| crystal | theory | remark | ΔH_diss(298 K) of the bond [kJ mol⁻¹] |
|---|---|---|---|
| gas-phase reaction TaCl4(O2CH) → TaCl4 + O2CH | CCSD(T)//PBE0-D3(BJ) | not checked against measurements; a large T1 diagnostic; the program warned about an electronic state | 419.8 |